Calculated properties

DFT-r2SCAN gives CsSc3O5 (P-6m2) a share of the equilibrium shape on its main form of face of 67 %, an elongation of the equilibrium shape of 1, a sphericity of the equilibrium shape of 0.69 and a formation energy of a 5 nm particle of -3.249 eV per atom.
DFT-r2SCAN gives CaYNiGa3 (I-4m2) a bulk modulus of 68 GPa.
DFT-r2SCAN predicts that a (111)-oriented surface of delta′-LiAl3 (Pm-3m) has a work function of 4.0 eV.
DFT-HSE06 predicts that BiSbClF7 (P-1) has an energy of formation of -2.2 eV per atom.
DFT-r2SCAN predicts that Rb3W2O8 (C2/c) has a flatness of the equilibrium shape of 1.14, a share of the equilibrium shape on its main form of face of 33 % and a formation energy of a 5 nm particle of -2.143 eV per atom.
DFT-r2SCAN gives TaRh6Ga5 (Cmmm) (remark: the magnetic order is undecided) a net moment of 0.1 μB per atom.
r2SCAN+rVV10 gives a (33-1)-oriented surface of Hg2ZnSe3 (Cc) a surface energy of 0.4 J/m².
G0W0 with spin-orbit coupling predicts that AgSc(CO3)2 (R-3) has a calculated band gap of 5.8 eV.
G0W0@r2SCAN gives NaBa2PI2 (P-3m1) a calculated band gap by G0W0 of 2.70 eV.
DFT-r2SCAN gives HfPd5Te2 (I4/mmm) a volume of 20 Å³ per atom.
DFT-r2SCAN gives Mg2TiSn2Se8 (P212121) a density of 4.83 g/cm³, an energy above competing phases of 52 meV/atom and a cohesive energy of 3.58 eV/atom.
r2SCAN with spin-orbit coupling gives Hg5Cd5Se4S6 (P2) a band gap by r2SCAN with spin-orbit coupling of 0.41 eV.
DFT-HSE06 predicts that Ac2Te3O12 (P21/c) has an energy of formation of -1.7 eV per atom.
DFT-HSE06 gives ordered Hg0.2Zn0.8S (I-4) a calculated least direct gap of 2.58 eV and a calculated band gap with spin-orbit coupling of 2.55 eV.
r2SCAN, from the Fermi surface gives Co4GaAl3 (Im-3m) a mean plasma frequency of 4.25 eV.
DFT-r2SCAN predicts that Ba3Pd8Hg (R3m) has a volume of 21 Å³ per atom.
r2SCAN+rVV10 predicts that the (112) surface of Sb(BF4)F4 (Cmcm) has a surface energy of 0.1 J/m².
r2SCAN+U predicts that Ni5Cr2O8 (P-1) has a volume of 10 Å³ per atom.
DFT-r2SCAN predicts that Ta2TcB2 (Cmmm) has a volume of 12 Å³ per atom.
DFT-r2SCAN gives ordered WGe1.5Si0.5 (P4mm) a shear modulus of 168 GPa and a Young's modulus of 394 GPa.
DFT-r2SCAN predicts that SrRhAl4 (Cmcm) has an energy of formation of -0.5 eV per atom.
DFT-r2SCAN predicts that a (130)-oriented surface of CsNbTeO6 (Ima2) (remark: may be polar) has a surface energy of 1.1 J/m².
r2SCAN+rVV10 gives Mo2SiO8 (C2221) a density of 3.28 g/cm³, an energy above competing phases of 153 meV/atom and a cohesive energy of 5.80 eV/atom.
DFT-HSE06 gives PdGeO3 (Pnma) a calculated least direct gap of 2.48 eV.
DFT-HSE06 predicts that RbCu(OH)4 (C2/m) has a calculated least direct gap of 3.21 eV.
r2SCAN+rVV10 predicts that MgBe31C16 (I-43m) has a calculated band gap of 1.4 eV.
r2SCANh gives NaSr4SnSe4 (I-4) a net moment of 0.0 μB per atom.
r2SCAN+rVV10 gives K3InAs2 (Ibam) a density of 3.21 g/cm³, an energy above competing phases of -21 meV/atom and a cohesive energy of 2.53 eV/atom.
DFT-r2SCAN predicts that Ni3Ta7O19 (P63/m) has an energy of formation of -2.6 eV per atom.
DFT-r2SCAN predicts that the (13-2) surface of SrCaLaCu2ZnSi3 (C2/m) has a surface energy of 1.0 J/m².
r2SCANh gives NiGa16Sn7O40 (P1) an energy of formation of -1.9 eV per atom.
DFT-r2SCAN gives Y4N2Te3 (C2/m) a shear modulus of 18 GPa and a Young's modulus of 49 GPa.